Computed values

* SrHgSn (#186), cell and coordinates from the r²SCAN meta-GGA: r2SCAN + SOC (remark: its Fermi surface is small, so slight doping could change this greatly) ballistic conductance per area (across the (0001) plane) 0.0356 ×10¹⁵ S/m², ballistic conductance per area (across the (10-10) plane) 0.0506 ×10¹⁵ S/m², ballistic conductance per area (across the (11-20) plane) 0.0505 ×10¹⁵ S/m², ballistic conductance per area (across the (10-11) plane) 0.0476 ×10¹⁵ S/m²
* gaseous Hacac, name: acetylacetone (enol): CCSD(T)//ωB97X-D3(BJ) vertical ionization energy 9.17 eV, adiabatic ionization energy 8.80 eV